According to SevenNet-0 (machine-learned potential), a neutral In vacancy in rock-salt InN (Fm-3m) (32-atom cell, In-rich) has a defect formation energy of -0.3 eV.

At the MACE-MPA-0 (machine-learned potential) level, a neutral aluminum-on-magnesium antisite defect (AlMg) in olivine-type MgAl2S4 (28-atom cell, from the pure elements) shows a defect formation energy of 1.4 eV.